Computed values

an isolated pair of neutral Te and Xe atoms (lowest electronic state found, head-on collision, by centre-of-mass energy) was studied in scalar-relativistic MP2 (remark: not checked against measurements), where its minimum internuclear distance at a collision energy of 1 eV equals 2.645 angstrom, its minimum internuclear distance at a collision energy of 3 eV equals 2.260 angstrom, its minimum internuclear distance at a collision energy of 10 eV equals 1.950 angstrom, its minimum internuclear distance at a collision energy of 30 eV equals 1.656 angstrom, its minimum internuclear distance at a collision energy of 100 eV equals 1.317 angstrom and its minimum internuclear distance at a collision energy of 300 eV equals 1.027 angstrom.
an isolated system of one neutral neon atom and one neutral aluminum atom (lowest electronic state found, head-on collision, by centre-of-mass energy) was studied in scalar-relativistic ωB97M-V (remark: not checked against measurements), where its minimum internuclear distance at a collision energy of 1 eV equals 1.899 angstrom, its minimum internuclear distance at a collision energy of 3 eV equals 1.543 angstrom, its minimum internuclear distance at a collision energy of 10 eV equals 1.237 angstrom, its minimum internuclear distance at a collision energy of 30 eV equals 1.007 angstrom, its minimum internuclear distance at a collision energy of 100 eV equals 0.777 angstrom and its minimum internuclear distance at a collision energy of 300 eV equals 0.535 angstrom.
an isolated pair of neutral Co and W atoms (lowest electronic state found, head-on collision, by centre-of-mass energy) was studied in scalar-relativistic r²SCAN (remark: not checked against measurements), where its minimum internuclear distance at a collision energy of 300 eV equals 0.845 angstrom, its minimum internuclear distance at a collision energy of 1000 eV equals 0.641 angstrom and its minimum internuclear distance at a collision energy of 3000 eV equals 0.4669 angstrom.
Within scalar-relativistic CCSD(T), an isolated pair of neutral Cr and Mn atoms (lowest electronic state found, head-on collision, by centre-of-mass energy) (remark: not checked against measurements) is found to have a minimum internuclear distance at a collision energy of 1 eV of 1.832 angstrom, a minimum internuclear distance at a collision energy of 30 eV of 1.090 angstrom, a minimum internuclear distance at a collision energy of 100 eV of 0.878 angstrom, a minimum internuclear distance at a collision energy of 300 eV of 0.688 angstrom, a minimum internuclear distance at a collision energy of 1000 eV of 0.509 angstrom and a minimum internuclear distance at a collision energy of 3000 eV of 0.3457 angstrom.